First-principles data

At the Boltzmann equation in r²SCAN, with Mn's mass set to 24.3 level, galaxite (MnAl2O4) (temperature: 300, mass of: Mn, mass: 24.3) (remark: without scattering by spins) shows a Tr(κ_ph)/3 at T = 300 K from the phonon Boltzmann equation at the r2SCAN level, with one atomic species assigned a different mass of 21.00 W/(m K), a lattice thermal conductivity along the most conductive direction at 300 K (BTE, r2SCAN, atomic mass of one element changed) of 21.00 W/(m K), a minimum over directions of the lattice thermal conductivity κ_l at 300 K from r2SCAN Boltzmann transport with mass substitution on one element of 21.00 W/(m K), a r2SCAN-BTE phonon thermal conductivity anisotropy factor (highest/lowest direction) at 300 K after changing the atomic mass of one element of 1.00, an orientationally averaged lattice thermal conductivity κ_l at 300 K with monoisotopic elements and mass substitution on one species (Peierls–Boltzmann equation, r2SCAN) of 21.04 W/(m K) and a r2SCAN phonon thermal conductivity in the a direction at 300 K from Boltzmann transport theory with one element's mass artificially altered of 21.00 W/(m K). According to Boltzmann equation in r²SCAN, with Al's mass set to 86, AgCuAl2S4 (I-42m) (temperature: 300, mass of: Al, mass: 86.0) has a Tr(κ_ph)/3 at T = 300 K from the phonon Boltzmann equation at the r2SCAN level, with one atomic species assigned a different mass of 3.13 W/(m K), a lattice thermal conductivity along the most conductive direction at 300 K (BTE, r2SCAN, atomic mass of one element changed) of 3.57 W/(m K), a minimum over directions of the lattice thermal conductivity κ_l at 300 K from r2SCAN Boltzmann transport with mass substitution on one element of 2.24 W/(m K), a r2SCAN-BTE phonon thermal conductivity anisotropy factor (highest/lowest direction) at 300 K after changing the atomic mass of one element of 1.60, an orientationally averaged lattice thermal conductivity κ_l at 300 K with monoisotopic elements and mass substitution on one species (Peierls–Boltzmann equation, r2SCAN) of 3.14 W/(m K) and a mean fractional linewidth ⟨Γ/ω⟩ at T = 300 K from the phonon BTE (r2SCAN, one element assigned a different mass) of 2.67 %. According to Boltzmann equation in r²SCAN, with Ca's mass set to 24.3, Ca4Bi2O9 (P-3c1) (temperature: 300, grain: 20, mass of: Ca, mass: 24.3) has a Tr(κ_ph)/3 at T = 300 K from the phonon Boltzmann equation at the r2SCAN level, with one atomic species assigned a different mass of 6.00 W/(m K), a lattice thermal conductivity along the most conductive direction at 300 K (BTE, r2SCAN, atomic mass of one element changed) of 6.31 W/(m K), a minimum over directions of the lattice thermal conductivity κ_l at 300 K from r2SCAN Boltzmann transport with mass substitution on one element of 5.40 W/(m K), a r2SCAN-BTE phonon thermal conductivity anisotropy factor (highest/lowest direction) at 300 K after changing the atomic mass of one element of 1.17, an orientationally averaged lattice thermal conductivity κ_l at 300 K with monoisotopic elements and mass substitution on one species (Peierls–Boltzmann equation, r2SCAN) of 6.05 W/(m K) and a mean fractional linewidth ⟨Γ/ω⟩ at T = 300 K from the phonon BTE (r2SCAN, one element assigned a different mass) of 1.76 %. According to Boltzmann equation in r²SCAN+rVV10, with Na's mass set to 204.4, NaCuTiS3 (Pnma) (temperature: 300, mass of: Na, mass: 204.4) has a Tr(κ_ph)/3 at T = 300 K from the phonon Boltzmann equation at the r2SCAN level, with one atomic species assigned a different mass of 1.23 W/(m K), a lattice thermal conductivity along the most conductive direction at 300 K (BTE, r2SCAN, atomic mass of one element changed) of 2.43 W/(m K), a minimum over directions of the lattice thermal conductivity κ_l at 300 K from r2SCAN Boltzmann transport with mass substitution on one element of 0.54 W/(m K), a r2SCAN-BTE phonon thermal conductivity anisotropy factor (highest/lowest direction) at 300 K after changing the atomic mass of one element of 4.49, an orientationally averaged lattice thermal conductivity κ_l at 300 K with monoisotopic elements and mass substitution on one species (Peierls–Boltzmann equation, r2SCAN) of 1.24 W/(m K) and a mean fractional linewidth ⟨Γ/ω⟩ at T = 300 K from the phonon BTE (r2SCAN, one element assigned a different mass) of 5.20 %. At the Boltzmann equation in r²SCAN, with O's mass set to 30 level, Sc3GaO6 (R-3) (temperature: 300, mass of: O, mass: 30.0) shows a Tr(κ_ph)/3 at T = 300 K from the phonon Boltzmann equation at the r2SCAN level, with one atomic species assigned a different mass of 10.99 W/(m K), a lattice thermal conductivity along the most conductive direction at 300 K (BTE, r2SCAN, atomic mass of one element changed) of 11.24 W/(m K), a minimum over directions of the lattice thermal conductivity κ_l at 300 K from r2SCAN Boltzmann transport with mass substitution on one element of 10.48 W/(m K), a r2SCAN-BTE phonon thermal conductivity anisotropy factor (highest/lowest direction) at 300 K after changing the atomic mass of one element of 1.07, an orientationally averaged lattice thermal conductivity κ_l at 300 K with monoisotopic elements and mass substitution on one species (Peierls–Boltzmann equation, r2SCAN) of 11.01 W/(m K) and a mean fractional linewidth ⟨Γ/ω⟩ at T = 300 K from the phonon BTE (r2SCAN, one element assigned a different mass) of 1.28 %. At the Boltzmann equation in r²SCAN, with Mg's mass set to 65.4 level, ordered Mg0.75Zn0.25S (P-43m) (temperature: 300, grain: 20, mass of: Mg, mass: 65.4) shows a Tr(κ_ph)/3 at T = 300 K from the phonon Boltzmann equation at the r2SCAN level, with one atomic species assigned a different mass of 24.53 W/(m K), a lattice thermal conductivity along the most conductive direction at 300 K (BTE, r2SCAN, atomic mass of one element changed) of 24.53 W/(m K), a minimum over directions of the lattice thermal conductivity κ_l at 300 K from r2SCAN Boltzmann transport with mass substitution on one element of 24.53 W/(m K), a r2SCAN-BTE phonon thermal conductivity anisotropy factor (highest/lowest direction) at 300 K after changing the atomic mass of one element of 1.00, an orientationally averaged lattice thermal conductivity κ_l at 300 K with monoisotopic elements and mass substitution on one species (Peierls–Boltzmann equation, r2SCAN) of 26.48 W/(m K) and a mean fractional linewidth ⟨Γ/ω⟩ at T = 300 K from the phonon BTE (r2SCAN, one element assigned a different mass) of 1.46 %. According to Boltzmann equation in r²SCAN, with Er's mass set to 45, Er3B5O12 (Pmna) (temperature: 300, grain: 20, mass of: Er, mass: 45.0) has a Tr(κ_ph)/3 at T = 300 K from the phonon Boltzmann equation at the r2SCAN level, with one atomic species assigned a different mass of 10.25 W/(m K), an orientationally averaged lattice thermal conductivity κ_l at 300 K with monoisotopic elements and mass substitution on one species (Peierls–Boltzmann equation, r2SCAN) of 10.43 W/(m K), a mean fractional linewidth ⟨Γ/ω⟩ at T = 300 K from the phonon BTE (r2SCAN, one element assigned a different mass) of 0.94 %, a coherence fraction κ_C/(κ_P + κ_C) at 300 K from r2SCAN BTE calculations with one element's mass modified of 9.49 %, a Γ_4ph/Γ_total of heat-carrying phonons at 300 K (r2SCAN, BTE, mass of one element changed) of 4.4 % and a phonon mean free path at 50% cumulative lattice thermal conductivity at 300 K (BTE, r2SCAN, one element's mass changed) of 63.8 nm.